DFT results

| formula | space group | functional | bulk elastic modulus [GPa] |
|---|---|---|---|
| tetragonal Ti$_{2}$MnRh$_{2}$CuGa$_{2}$ | P-4m2, no. 115 | r²SCAN | 196 |